DFT results

SrAu2SiS4 in I222 by r2SCAN meta-GGA → net moment 0.0 μB per atom
CsGdZnSe3 in Cmcm, (130) surface by r²SCAN+rVV10 → surface energy 0.4 J/m²
monocalcium aluminate in P21/m by HSE06 hybrid DFT → net moment 0.0 μB per atom
NiAl2O in I-4m2 by r2SCAN meta-GGA → volume 12 Å³ per atom
La2Po3 in R-3m by r2SCAN meta-GGA → bulk modulus 16 GPa
CaC3H3Br2 in P-3 by HSE06 hybrid DFT → calculated least direct gap 3.09 eV, calculated band gap with spin-orbit coupling 3.08 eV
K2Sn3O7 in P-1 by r²SCAN+rVV10 → bulk modulus 72 GPa
SrZn15SeS15 in Pmc21 by r²SCANh → net moment 0.0 μB per atom